TiMo2Ga9 (space group Fmmm), on the lattice of TiMo2Al9 | HSEsol | density of electronic states g(E) within roughly 0.4 eV on either side of the Fermi level 0.275 states/eV per atom